Calculated properties

With r2SCAN+rVV10, we obtain for potassium triniobate(010) surface (Cmcm) an IP of 6.0 eV. With r2SCAN, we obtain for SnGe2N2(100) surface (Cmc21) an IP of 4.1 eV. With r2SCAN, we obtain for the (110) surface of TaNS (P213) an IP of 6.6 eV. Calculations on double perovskite barium nickel tungstate(111) surface with r2SCAN+U yield an IP of 4.6 eV. With r2SCAN, we obtain for Ca5Ge2N6(11-1) surface (C2/m) an IP of 3.3 eV. With r2SCAN, we obtain for Th3PbO8(21-1) surface (P4/nbm) an IP of 6.2 eV. With r2SCAN, we obtain for SnHfTe3(111) surface (Fddd) an IP of 5.1 eV. Calculations on ThNa2As2(0001) surface (P-3m1) with r2SCAN+rVV10 yield an IP of 2.6 eV.